Computed values

At the DFT (r2SCAN) level, an O atom (bonded to 3 In and 1 Zn; 2.97 Å from the defect) at interstitial H (charge -1; as a hydroxyl; nearest metals Zn at 2.4 Å, Zn at 2.6 Å, In at 2.7 Å, In at 2.8 Å and In at 2.8 Å) in amorphous indium zinc oxide with an atomic In:Zn ratio of 2:1 (remark: not checked against measurements; a learned potential made the glass; it may ionize in a larger cell; metals trap two of the electrons, and in HSE06 such forms are almost never as stable as charge +1; without the cell's charged background, about 0.2 eV higher per unit of positive charge; with the core hole its sign may differ) shows an O 1s BE shift (initial state only) vs. mean O BE of the defect-free film of 0.05 eV and an initial-state chemical shift of the O 1s XPS binding energy from the same atom's defect-free value of 0.17 eV.
According to r2SCAN+rVV10, held-flat layered hexagonal AlN with 6.25% O substituting on the anion sublattice and 2.08% charge-compensating vacancies on the cation sublattice (clamped to the wurtzite phase's (0001) plane at +3% biaxial strain, Al47N45O3 cell) has a unit-cell volume per cation site of 18.75 Å^3, a ratio of lattice constants c/a of 1.325 and an average in-plane stress (positive = tensile, negative = compressive) of -14.3 GPa.
According to HSE06 ΔSCF on r2SCAN geometries, an In atom (with a share of the trapped electrons; neighbours O at 2.12, 2.18, 2.25 and 2.54 Å; nearest metal Zn at 3.33 Å; 2.82 Å from the defect) at interstitial H (charge -1; as a hydroxyl; nearest metals Ga at 2.3 Å, In at 2.7 Å, In at 2.8 Å, In at 3.1 Å and Ga at 3.2 Å) in amorphous indium gallium zinc oxide with an atomic ratio of In:Ga:Zn = 2:3:1 (remark: not checked against measurements; a learned potential made the glass; it may ionize in a larger cell; metals trap two of the electrons, and in HSE06 such forms are almost never as stable as charge +1; without the cell's charged background, about 0.2 eV higher per unit of positive charge) has a core-electron binding energy shift ΔCEBE of In 3d from the In mean in the defect-free film of -1.60 eV.
At the ωB97M-V//ωB97X-D3(BJ) level, the reactant complex of the gas-phase oxidative addition CuCp + SiH2Cl2 → Cu(SiH2Cl)CpCl (singlet) (remark: not checked against measurements) shows a H_rel (298 K, separated reactants as zero) of -86.5 kJ mol⁻¹.
According to DFT (r2SCAN), O at an interstitial site in a-In2O3 (charge -2, as an oxide ion, with O bonded to In at 2.06 Å, In at 2.14 Å, In at 2.37 Å) (remark: a learned potential made the glass) has a highest harmonic wavenumber of the defect with the host atoms frozen of 540 cm⁻¹ and an atoms-in-molecules (AIM) charge on that oxygen atom of -1.28 e.
According to r2SCAN+rVV10, the etch step (*O)SiF3 + HF(g) + NH3(g) → *OH + NH3(g) + SiF4(g) (HF breaking the last Si-O back bond, with NH3 as the proton's relay) on (101) surface of α-cristobalite SiO2 with a single-silanol density of 4.9 nm⁻² (A_cell = 1.63 nm²) has a slab valence band maximum (VBM) including surface states, relative to vacuum, before reaction of -8.28 eV, an E_LUMO (slab, before reaction, vs. vacuum) of -1.60 eV, a highest occupied orbital energy ε_HOMO of the slab relative to E_vac (post-step, any volatile product removed) of -7.98 eV and a vacuum-referenced energy of the slab's lowest unoccupied state after reaction and desorption of any volatile product of -1.41 eV.
According to PBEsol on r2SCAN geometries, V migration by the vacancy mechanism in NbAl3 [I4/mmm] (on Al's site, paired with a vacancy of Al) (remark: not checked against measurements) has a binding energy of the solute–vacancy pair (positive values mean binding) of 0.37 eV.
At the DFT (r2SCAN) level, As substituting for Si at the coincidence interface of tetragonal MoSi2(110) with TiN(001) (solute at the most compressed of the Si sites, 1.06 nm² of interface per solute, matching 6:12 surface unit cells, rotated 1.7°, TiN at 2.7% and -3.8% strain) (remark: not checked against measurements; an idealized interface, with no sites tried inside the TiN) shows a bulk-to-segregation-site energy difference for the solute, substitutional in bulk MoSi2 as reference (negative = exothermic segregation) of -0.05 eV.
At the r2SCAN on HSE06 geometries level, Sc substituting for Hf paired with Ti substituting for Hf (Sc_{Hf}–Ti_{Hf}) in monoclinic HfO2 [P2_1/c, monoclinic] (charge 0, spin 1/2, about C1 symmetry, nucleus: Hf with 7 O at 2.03 to 2.22 Å, 2.15 Å from the atom with the most spin) (remark: a lower, rearranged state exists; the isotropic part lacks core polarization) shows an isotropic hyperfine coupling constant of ¹⁷⁷Hf of -16.9 MHz and a ¹⁷⁷Hf dipolar HFC A_dip (A∥ = A_iso + 2A_dip) of -0.54 MHz.
According to PBEsol ΔSCF on r2SCAN geometries, Ge substituting for Ga paired with H at an interstitial site (Ge_{Ga}–H_{i}) in beta-Ga2O3 [C2/m, monoclinic] (charge 0, on the Ga site with 4 O at 1.84 to 1.87 Å, atom: O with 3 Ga at 1.85 to 1.95 Å, 2.3 Å from the defect) (remark: such values missed their lab check) has a ΔEB(O 1s) relative to the same site in the perfect lattice of -0.20 eV and an O 1s XPS chemical shift vs. the mean of all oxygen sites in the defect-free crystal of -0.42 eV.
According to DFT (r2SCAN), 1L-Al2Se3 (α-In2Se3 type) (in a form with sixfold metals and the middle anion centred (AbCaB), on its own relaxed lattice) (remark: not checked against measurements) has an energy relative to the polar form of 267.51 meV per 5-atom cell.
According to DFT (r2SCAN), Ag migration by the vacancy mechanism in Hf [P63/mmc] (on Hf's site, paired with a vacancy of Hf) (remark: not checked against measurements) has a barrier to migration parallel to the (001) plane of 0.95 eV, an upper-bound activation energy for migration in three dimensions of 1.04 eV, a highest transition-state energy among the impurity hops, referenced to the ground-state impurity–vacancy complex of 0.82 eV and a binding energy of the solute–vacancy pair (positive values mean binding) of 0.09 eV.
At the hybrid DFT (HSE06) level, Be substituting for Al paired with an Al monovacancy (Be_{Al}–V_{Al}) in AlN (ground-state structure at each charge state q) (remark: the spin is unsure; its two charges lie on unlike sites or axes; not checked against measurements) shows a thermodynamic transition level ε(0/-1) relative to the valence band maximum at a hydrostatic volumetric strain of -1.5% of 1.464 eV, a thermodynamic transition level ε(0/-1) relative to the valence band maximum at a hydrostatic volumetric strain of +1.5% of 1.544 eV, an ε(0/-1) − E_VBM at -2% biaxial (001) strain of 1.699 eV, an ε(0/-1) − E_VBM at +2% biaxial (001) strain of 1.304 eV, an ε(0/-1) − E_VBM for the lowest-energy orientation under [100] uniaxial stress at -1% strain of 1.534 eV and an ε(0/-1) − E_VBM for the lowest-energy orientation under [100] uniaxial stress at +1% strain of 1.450 eV.
According to rev-vdW-DF2, the reaction Ru(Cp)* → Ru* + (Cp)* on Al/Ru-terminated RuAl(110) (remark: this method puts whole depositions too far uphill) has a ΔE of reaction with adsorbates at infinite separation of 0.86 eV.
According to harmonic transition-state theory on r2SCAN+rVV10//rev-vdW-DF2, the reaction SiH3CH3* → CH3* + SiH3* on Ni/Si-terminated NiSi(111) precovered with 6.9 Cl per nm² (1.16 nm² cell) (remark: the same calculation in rev-vdW-DF2 missed its lab check on clean surfaces' barriers; the layer rearranges into a higher form than its reference, and a lower one may exist; the barrier may be too high, as the path starts above the reactants' lowest state; the saddle has no imaginary mode on a rigid slab) has a common logarithm of the rate constant of the back reaction in s⁻¹ per site, at 300 °C and unit coverages of -8.3.
According to RPBE on r2SCAN geometries, Cd substituting for W (Cd_{W}) in WSi2 [I4/mmm, tetragonal] (chemical potentials bounded by the elemental phases or spontaneous vacancy formation, competing compounds not considered) (remark: not checked against measurements; may not be converged with the cell's size) has a dissolution energy of Cd from bulk Cd (W-rich) of 4.67 eV and a dissolution energy of Cd from bulk Cd (Si-rich) of 3.76 eV.